Computed values

r2SCAN gives Pt4Ni3Pd3Cu2 intermetallic in I4/mmm, tetragonal (remark: doubtful) a formation energy from the elements of -0.04 eV atom⁻¹.

PBE0-1/3 gives a neutral Zr vacancy defect (Vac_{Zr}) (site 3 of 4) in CaPb3Zr4O12 (calcium lead zirconium oxide) in P1, triclinic (40-atom supercell) a theoretical maximum gap around the Fermi energy of 3.917 eV and a theoretical occupied-unoccupied gap of 3.917 eV.

HSE06 gives a neutral Ta vacancy defect (Vac_{Ta}) in strontium metatantalate (SrTa2O6) in P4/mmm, tetragonal (pure-element reservoirs, 36-atom supercell) (remark: doubtful: it includes the strain energy of another functional's geometry) a formation energy of 15.84 eV.

r2SCAN predicts that a (110) slab of VFe4Pt5 intermetallic in P4/mmm, tetragonal (film thickness 7.6 Å) has an electron work function of 4.84 eV.

PBEsol predicts that the (001) surface of Ti2GeO6 in P42/mnm (4.4 Å film) has a theoretical smallest direct gap of 1.326 eV.

r2SCAN predicts that a (001) slab of FePd3Au intermetallic in C2/c, monoclinic (film thickness 4.5 Å) has an E_surf of 1.41 J/m^2.

HSE06 predicts that the (100) surface of BaCaZn in I4mm (13.5 Å film) has a theoretical electronic band gap of 0.00 eV.

PBEsol gives the (100) surface of Cs2RuO2Cl4 in I4/mmm (14.5 Å film) an E_surf of 0.09 J/m^2.